Simulation summary

Formula  Space group  Theory  Result
Cs2I6LiLu  Fm-3m  r2SCAN+rVV10  formation energy from the elements -1.6 eV/atom
beta-BrHfN  -  r2SCAN+D4  minimum splitting between the top two valence bands near the VBM 0.66 eV; minimum eigenvalue of the hole effective-mass tensor 0.63 m_0; hole effective mass in the heaviest direction 2.05 m_0; energy separation to the next band at the valence band maximum 0.79 eV; average in-plane mh* 2.05 m_0